Within HSE06 on r2SCAN+rVV10 geometries, perovskite CaTiO3 with 4 Na for Ca and 4 Nb for Ti in 8 formula units (one quasi-random cell, stress-free, space group P1) (remark: not checked against measurements) is found to have a calculated band gap of 3.74 eV.

monoclinic (P21/c) HfO2 with La on 6.25% of the cation sites, compensating vacancies on 1.56% of the O sites and uncompensated vacancies on 1.56% of the O sites (stress-free, one quasi-random Hf30La2O62 cell) was studied in HSE06 on r2SCAN+rVV10 geometries (remark: not checked against measurements), where its calculated band gap (counting any defect levels) equals 1.27 eV.

Within HSE06 on r2SCAN+rVV10 geometries, Hf0.5Zr0.5O2 in the antipolar Pbca structure with a cation-site Ti doping level of 12.5% (epitaxially strained to the (111) plane of the polar phase at +2% biaxial strain, in its own lowest-energy orientation, single Hf14Zr14Ti4O64 SQS) (remark: not checked against measurements) is found to have a calculated band gap (counting any defect levels) of 4.46 eV.

Within HSE06 on r2SCAN+rVV10 geometries, monoclinic (P21/c) HfO2 with K on 6.25% of the cation sites and compensating vacancies on 4.69% of the O sites (stress-free, one quasi-random Hf30K2O61 cell) (remark: not checked against measurements) is found to have a calculated band gap (counting any defect levels) of 5.27 eV.

Within r2SCAN+rVV10, wurtzite ZnO with Zr on 2.08% of the cation sites and compensating vacancies on 2.08% of the cation sites (stress-free, one quasi-random Zn46ZrO48 cell) (remark: the same calculation in HSE06 missed its lab check) is found to have a calculated band gap (counting any defect levels) of 1.09 eV.

Within HSE06 on r2SCAN+rVV10 geometries, zincblende Zn0.67Mg0.33O with 4.17% Zr and 4.17% charge-compensating vacancies on the cation sublattice (zero pressure, one Zn28Mg16Zr2O48 SQS) (remark: this method missed its lab check) is found to have a calculated band gap (counting any defect levels) of 2.89 eV.

rocksalt Al0.67Sc0.33N co-doped with 2.08% Si on the cation sublattice and 2.08% C on the anion sublattice (zero pressure, one Al31Sc16SiCN47 SQS) was studied in HSE06 on r2SCAN+rVV10 geometries (remark: this method missed its lab check), where its calculated band gap (counting any defect levels) equals 2.43 eV.

polar orthorhombic (Pca21) HfO2 with Y on 12.5% of the cation sites and compensating vacancies on 3.12% of the O sites ((111) film at -2% biaxial strain, one quasi-random Hf28Y4O62 cell, uniform polarization reversal with oxygen crossing the cation planes, through Pbcm) was studied in HSE06 on r2SCAN+rVV10 geometries, where its calculated band gap (at the transition state) equals 4.88 eV.

Within HSE06 on r2SCAN+rVV10 geometries, Gd-doped polar orthorhombic HfO2 (Pca2₁) with Gd on 6.25% of cation sites and charge-compensating vacancies on 1.56% of O sites ((001) film with ε_xx = ε_yy = +2% in the film plane, one Hf30Gd2O63 SQS supercell, homogeneous reversal via space group Pbcm, O atoms traversing the cation planes) (remark: 4f levels left out) is found to have a calculated band gap (at the transition state) of 4.69 eV.

ZrO2:Ti (Pca2₁, Ti on 12.5% of cation sites) ((111) film with ε_xx = ε_yy = -2% in the film plane, one Zr28Ti4O64 SQS supercell, homogeneous reversal via space group Pbcm, O atoms traversing the cation planes) was studied in HSE06 on r2SCAN+rVV10 geometries, where its calculated band gap (at the transition state) equals 4.71 eV.

Within HSE06 on r2SCAN+rVV10 geometries, ZnO (wurtzite), Na content 4.17% and B content 4.17% of cation sites (zero pressure, one Zn44Na2B2O48 SQS) (remark: this method missed its lab check) is found to have a calculated band gap (counting any defect levels) of 2.56 eV.

Hf0.25Zr0.75O2:Ti (Pca2₁, Ti on 6.25% of cation sites) (zero pressure, one Zr23Hf7Ti2O64 SQS) was studied in r²SCAN (remark: not checked against measurements), where its calculated band gap (counting any defect levels) equals 3.41 eV.